DFT results

formula, symmetry, case, functional, result
Zr₂VB₄, No. 71, +2.4% biaxial strain in the (001) plane, r2SCAN meta-GGA, cell parameter a 3.197 Å; lattice parameter b 3.433 Å; c lattice constant 14.50 Å; density ρ 5.772 g/cc; average nearest-neighbour interatomic distance 2.052 Å; smallest first-neighbour distance of boron 1.716 Å
GePTe₃, No. 148, -3% biaxial strain in the (0001) plane, rVV10, cell parameter a 6.874 Å; c lattice constant 22.34 Å; density ρ 5.300 g/cc; average nearest-neighbour interatomic distance 2.587 Å; smallest first-neighbour distance of tellurium 2.620 Å; longest Te bond length in the first coordination shell 2.641 Å
CdHg5Se2Te4, Cm, -, r2SCAN meta-GGA, cell parameter a 15.10 Å; lattice parameter b 4.562 Å; c lattice constant 12.84 Å; density ρ 7.397 g/cc; average nearest-neighbour interatomic distance 2.745 Å; conventional unit-cell parameter β 115.1 °
SrPdAuSi₂, No. 22, -, r2SCAN meta-GGA, cell parameter a 6.179 Å; lattice parameter b 6.191 Å; c lattice constant 9.987 Å; density ρ 7.775 g/cc; average nearest-neighbour interatomic distance 2.647 Å; average distance from Si to its 5 nearest neighbors 2.514 Å
PdNiO₂, No. 166, -, r2SCAN meta-GGA, cell parameter a 2.858 Å; c lattice constant 17.91 Å; density ρ 7.748 g/cc; average nearest-neighbour interatomic distance 1.941 Å; smallest first-neighbour distance of nickel 1.921 Å; longest Ni bond length in the first coordination shell 1.921 Å
MgLa2SnO6, R-3, +0.8% uniaxial strain along [0001], r2SCAN meta-GGA, cell parameter a 5.698 Å; c lattice constant 13.82 Å; density ρ 6.625 g/cc; average nearest-neighbour interatomic distance 2.121 Å; smallest first-neighbour distance of lanthanum 2.381 Å; longest La bond length in the first coordination shell 2.381 Å
Mg₃Zn₂O₅, No. 166, -, r2SCAN meta-GGA, cell parameter a 2.994 Å; c lattice constant 36.53 Å; density ρ 4.984 g/cc; average nearest-neighbour interatomic distance 2.104 Å; smallest first-neighbour distance of magnesium 2.093 Å; longest Mg bond length in the first coordination shell 2.109 Å
Ba3CaRu2O9, P-3m1, -, r2SCAN meta-GGA, cell parameter a 5.787 Å; c lattice constant 7.122 Å; density ρ 6.416 g/cc; average nearest-neighbour interatomic distance 2.144 Å; average distance from Ru to its 6 nearest neighbors 1.953 Å
AgPN₂, No. 122, at 8 GPa, r2SCAN meta-GGA, cell parameter a 4.808 Å; c lattice constant 7.356 Å; density ρ 6.518 g/cc; average nearest-neighbour interatomic distance 1.810 Å; smallest first-neighbour distance of nitrogen 1.629 Å; longest N bond length in the first coordination shell 1.629 Å
Ba₂BiNbO₆, No. 148, +2% biaxial strain in the (0001) plane, r2SCAN meta-GGA, cell parameter a 6.217 Å; c lattice constant 14.45 Å; density ρ 6.927 g/cc; average nearest-neighbour interatomic distance 2.198 Å; smallest first-neighbour distance of oxygen 2.008 Å; longest O bond length in the first coordination shell 2.008 Å
Nb₈Ag, No. 139, +0.5% biaxial strain in the (001) plane, r2SCAN meta-GGA, cell parameter a 9.819 Å; c lattice constant 3.374 Å; density ρ 8.688 g/cc; average nearest-neighbour interatomic distance 2.833 Å; smallest first-neighbour distance of silver 2.901 Å; longest Ag bond length in the first coordination shell 3.374 Å
CdHg₃STe₃, No. 38, -, r2SCAN meta-GGA, cell parameter a 4.525 Å; lattice parameter b 9.068 Å; c lattice constant 12.82 Å; density ρ 7.128 g/cc; average nearest-neighbour interatomic distance 2.708 Å; average distance from Hg to its 4 nearest neighbors 2.786 Å